HSE06 hybrid DFT run on Si, Au(Si) center, defect charge of -1 (remark: rough, as its electronic state depends on the k-points) finished: distance from Au to Si (the 4 nearest Si) = 2.39 Å